DFT results

amorphous InGaZnO4 (cooled at 3 K/ps), Ga atom (bonded to 4 O at 1.79 to 1.88 Å), defect-free, quenched sample 8 by HSE06 on r²SCAN geometries (remark: such values missed their lab check; a learned potential made the glass; the sign means little, as η is near 1) -> gallium-71 quadrupolar coupling C_Q -24.9 MHz